DFT results

We ran r2SCAN meta-GGA on Mg2ScAg in I4/mmm and found that its volumetric mass density is 4.054 g/cm³, its average nearest-neighbor distance is 2.944 Å, its unit-cell edge length a is 4.911 Å, its c-axis length is 13.69 Å and its mean distance d_avg of the 8 nearest atoms from the Ag site is 2.910 Å.
When Ba2NiLi3Si2 in P3m1, #156 is calculated with r2SCAN meta-GGA, the volumetric mass density is 3.778 g/cm³, the average nearest-neighbor distance is 2.652 Å, the unit-cell edge length a is 4.359 Å, the c-axis length is 10.96 Å and the mean distance d_avg of the 6 nearest atoms from the Li site is 2.577 Å.
When Pb3HgTe4 in R-3m, #166 is calculated with r2SCAN meta-GGA, the volumetric mass density is 8.349 g/cm³, the average nearest-neighbor distance is 3.194 Å, the unit-cell edge length a is 4.556 Å, the c-axis length is 44.24 Å and the mean distance d_avg of the 6 nearest atoms from the Hg site is 3.113 Å.
We ran r2SCAN meta-GGA on CsKBi3 in Fmmm, #69 and found that its volumetric mass density is 5.747 g/cm³, its average nearest-neighbor distance is 3.330 Å, its unit-cell edge length a is 9.116 Å, its b is 11.35 Å, its c-axis length is 17.85 Å and its mean distance d_avg of the 2 nearest atoms from the Bi site is 2.974 Å.
We ran r2SCAN meta-GGA on Cu2SiSe2Te in Imm2, #44 and found that its volumetric mass density is 5.442 g/cm³, its average nearest-neighbor distance is 2.369 Å, its unit-cell edge length a is 4.007 Å, its b is 11.74 Å, its c-axis length is 5.717 Å and its mean distance d_avg of the 4 nearest atoms from the Si site is 2.438 Å.
When MgSn2Bi2 in Cmc21, #36 is calculated with DFT (PBEsol), the volumetric mass density is 8.074 g/cm³, the average nearest-neighbor distance is 3.066 Å, the unit-cell edge length a is 5.549 Å, the b is 16.49 Å, the c-axis length is 6.110 Å and the average distance from the Bi site to its first coordination shell is 3.197 Å.
We ran DFT (PBEsol) on Co6PdRu in Pmm2, #25 and found that its volumetric mass density is 10.20 g/cm³, its average nearest-neighbor distance is 2.444 Å, its unit-cell edge length a is 2.539 Å, its b is 8.057 Å, its c-axis length is 4.468 Å and its mean distance d_avg of the 12 nearest atoms from the Ru site is 2.564 Å.
We ran r2SCAN meta-GGA on Nb2MoNi in P4/mmm, #123 and found that its volumetric mass density is 9.095 g/cm³, its average nearest-neighbor distance is 2.717 Å, its unit-cell edge length a is 3.220 Å, its c-axis length is 5.993 Å and its mean distance d_avg of the 14 nearest atoms from the Ni site is 2.896 Å.